Calculated properties

Zr2Si (I4/mcm), Zr vacancy | RPBE + dilute-defect thermodynamics (remark: the same calculation in r2SCAN missed its lab check on diffusion in compounds) | apparent defect formation energy at 300 °C, stoichiometric composition: 3.53 eV | Arrhenius formation energy at 300 °C in Si-rich material (0.2 at.% excess Si): 2.76 eV | Arrhenius formation energy at 300 °C in Zr-rich material (0.2 at.% excess Zr): 4.59 eV
amorphous multicomponent oxide with In, Ga and Zn cations in a mole ratio of 2:2:1, Ga atom (bonded to 4 O at 1.83 to 1.86 Å) (the highest in coupling of 3 such), non-defective cell, melt-quench realization 8 | r2SCAN with semicore states (remark: such values missed their lab check; a learned potential made the glass) | ⁷¹Ga C_Q: 12.9 MHz
the reaction CH3C* → CH2C* + H* on Si-terminated tetragonal WSi2(112) | harmonic transition-state theory on RPBE//rev-vdW-DF2 | log10(kf/s⁻¹) at 200 °C: 0.4 | log10(kf/s⁻¹) at 300 °C: 2.6 | log10(kf/s⁻¹) at 400 °C: 4.2
amorphous multicomponent oxide with In, Ga and Zn cations in a mole ratio of 1:3:2, O atom (of those within 4 Å) whose 1s level changes most at interstitial H (charge -1) | LAK on r2SCAN geometries (remark: such values missed their lab check; a learned potential made the glass; some sites aren't minima in HSE06; some sites include a lasting rearrangement of the glass; most sites probably have a lower form) | mean magnitude of the ¹⁷O quadrupolar coupling constant C_Q over 20 sites: 3.93 MHz | minimum absolute nuclear quadrupole coupling constant C_Q of oxygen-17 among 20 sites: 1.78 MHz | highest absolute value of C_Q(¹⁷O) across 20 sites: 6.11 MHz | 1σ width of the distribution of oxygen-17 quadrupolar coupling (C_Q) magnitudes over 20 sites: 1.29 MHz | average absolute ¹⁷O quadrupole coupling constant C_Q for the 7 sites where O is bonded to 2 Ga and 1 Zn: 5.07 MHz | size of the quadrupole coupling C_Q of ¹⁷O (mean over the 4 sites where it's bonded to 1 In, 1 Ga and 1 Zn): 4.04 MHz